V2Ni3O8 (space group Cmce), copper substituting for nickel (site 2 of 2), 1 out of 6 by DFT-r2SCAN -> substitution energy 1.33 eV
MnAl6 (space group Cmcm), In substituting for Al (site 1 of 3), 1 in 24 by DFT-HSE06 -> substitution energy 0.98 eV
Ru7Hf4Ge6 (space group Im-3m), niobium substituting for hafnium, 1 out of 8 by rev-vdW-DF2 (remark: doubtful: it includes the strain energy of another functional's geometry) -> substitution energy 1.51 eV
Ga4Ag6Ca (space group P-6m2), germanium substituting for gallium (9-fold site), 1 out of 12 by PET-OMat-S (machine-learned potential) -> substitution energy 0.36 eV
stannite HgCu2GeS4 (space group I-42m), titanium substituting for mercury, 1 out of 5 by DFT-PBEsol -> substitution energy -1.47 eV
SO3 (space group P21/c), niobium substituting for sulfur, 1 out of 8 by r2SCAN+rVV10 -> substitution energy -3.19 eV
W3Ta2C5 (space group Cm), vanadium substituting for tungsten (site 2 of 2), 1 out of 9 by r2SCAN+SOC -> substitution energy 0.24 eV
Pd2ZnIn (space group P4/mmm), Mg substituting for In, 1 in 8 by DFT-PBEsol -> substitution energy -0.71 eV
Cr2Ti (space group Fd-3m), sodium substituting for titanium, 1 out of 8 by DFT-r2SCAN -> substitution energy 5.08 eV
Bi6LaCa (space group P4/mmm), indium substituting for bismuth (next to 8 Bi and 4 Ca), 1 out of 24 by r2SCAN+SOC (remark: doubtful) -> substitution energy -0.17 eV
MgCd2HgSe4 (space group I-42m), Ag substituting for Mg, 1 in 4 by DFT-HSE06 (remark: doubtful: it includes the strain energy of another functional's geometry) -> substitution energy 3.46 eV
RuNb5 (space group C2/m), molybdenum substituting for niobium (site 1 of 3), 1 out of 20 by DFT-PBEsol -> substitution energy 0.34 eV